Computed values

With optB88-vdW//r2SCAN+rVV10, we obtain for the reaction HfCp(NMe2)3 → Hf(C5H5)(NMe2)2* + NMe2* (HfCp(NMe2)3 = (cyclopentadienyl)tris(dimethylamido)hafnium) at a full inhibitor layer of acetic acid (bound by AcOH → C2H3O2* + ½ H2; 6.7 per nm²), less one molecule per cell, on Cu(111) (clean surface) (A = 1.48 nm² per cell) (remark: not checked against measurements; a surface atom is drawn up, over an unknown barrier; from a constrained structure, not a true saddle; the inhibitors move aside, over an unknown barrier) a transition-state energy (relative to the separated reactants) of 0.25 eV, an activation barrier (from the adsorbed state) of 1.12 eV and a shift of the transition-state energy by the inhibitor (inhibited less uninhibited surface, each at its best site) of 0.65 eV.
With rev-vdW-DF2, we obtain for an adlayer of CH3O on Ru(10-15) (1.35 nm² cell) a work function (0.7 per nm²) of 4.69 eV, a mean Bader charge per adsorbate (0.7 per nm²) of -0.47 e, a work function (3.0 per nm²) of 4.13 eV, a mean Bader charge per adsorbate (3.0 per nm²) of -0.49 e, a work function (4.4 per nm²) of 3.89 eV and a mean Bader charge per adsorbate (4.4 per nm²) of -0.48 e.